| formula | space group | theory | remark | net spin moment [μB/atom] |
|---|---|---|---|---|
| Nd3AgSiS7 | P63 | r2SCAN+rVV10 | 4f moments left out | 0.00 |
| KNa2Nb2O4 | R-3m | DFT-r2SCAN | - | 0.00 |
| K2TlInS4 | I-42m | DFT-r2SCAN | - | 0.00 |
| TlPbSe2 | I-42m | DFT-r2SCAN | - | 0.00 |
| CuZnAl3Sb4 | P-42m | DFT-r2SCAN | - | 0.00 |
| BaAg2GaAs | I4mm | DFT (LDA) | - | 0.00 |
| LiMg2In2 | Cmcm | DFT-r2SCAN | - | 0.00 |
| Ra2SrBr6 | I4/mmm | r2SCAN+rVV10 | - | 0.00 |